First-principles data

Ba2Cu2ThTe5 in C2/m
functional: r2SCAN+rVV10
average Ba Bader charge: 1.40 e
average Cu Bader charge: 0.16 e
average Th Bader charge: 2.00 e
average Te Bader charge: -1.03 e

Y4Ni2Ru in C2/m
functional: r2SCAN
average Y Bader charge: 1.40 e
average Ni Bader charge: -1.60 e
average Ru Bader charge: -2.38 e